Calculated properties

crystal  system  theory  remark  result
gas-phase dissociative electron attachment e⁻ + SnMe(NMe2)3 → SnMe(NMe2)2 + NMe2⁻  -  B2GP-PLYP-D3(BJ)//ωB97X-D3(BJ)  not checked against measurements  Eth (thermochemical, 0 K) 2.08 eV
amorphous In-Zn-O with In:Zn = 1:5  H atom (neighbours Zn at 1.67 Å (which has 3 O), Zn at 1.68 Å (3 O); nearest O at 2.27 and 2.49 Å) at interstitial H (charge 0; as H on metal; nearest metals Zn at 1.7 Å, Zn at 1.7 Å, In at 2.8 Å, Zn at 3.0 Å and In at 3.0 Å)  r2SCAN meta-GGA  a learned potential made the glass; the structure isn't a minimum in HSE06; this form is never the stable one in HSE06  s-like net spin within the atom's PAW radius 0.066 electrons
the gas-phase ion-pair formation e⁻ + SnHI2 → SnI2⁺ (rearranged) + H⁻ + e⁻  -  r²SCAN-D4//ωB97X-D3(BJ)  not checked against measurements  Eth (thermochemical, 0 K) 9.26 eV
aqueous [Co(C2H6O2)(H2O)4]²⁺ ion  octahedral, quartet, ligand bound by 2 alcohol OH, protonated at coordinated alcohol O ×2; ligand, in any protonation state: ethylene glycol  ωB97M-V/SMD//B3LYP-D4 with no outer waters  -  Co partial atomic charge (IAO) 1.43 e; intrinsic atomic orbital charge on the ethylene glycol ligand 0.18 e; mean q_IAO per H₂O ligand 0.09 e; IAO partial charge of the most positively charged hydrogen atom 0.437 e; integrated spin density on Co 2.80